According to HSE06 on r²SCAN geometries, a Ga atom (bonded to 4 O; to 5 O without the defect; 1.98 Å from the defect) at an O vacancy (charge +2; the missing O was bonded to 1 Ga and 2 Zn; nearest metals Ga at 2.0 Å, Zn at 2.1 Å, Zn at 2.7 Å, Ga at 3.1 Å and Ga at 3.1 Å) in amorphous InGaZnO4 (cooled at 3 K/ps) (remark: such values missed their lab check; a learned potential made the glass; the structure isn't a minimum in HSE06; includes a lasting rearrangement of the glass) has a gallium-71 quadrupolar coupling C_Q of 30.1 MHz.